{"compound": "Mg5Cu", "space_group": "P-62m", "method": "HSE06", "density of states within about 0.2 eV of the Fermi level [states/eV per atom]": 0.240}
{"compound": "FeAlO4", "space_group": "I41md", "method": "r²SCAN", "remark": "not the ground state", "largest spin moment on one atom [μB]": 2.272}
{"compound": "Sr8TeSe3H8", "space_group": "C2/m", "method": "BEEF-vdW", "remark": "doubtful", "hole mass (harmonic mean over directions) [m_e]": 0.810}
{"compound": "SrRuFeGe2 (100)", "space_group": "I-4m2", "system": "8.2 Å film", "method": "r²SCAN", "work function [eV]": 3.92}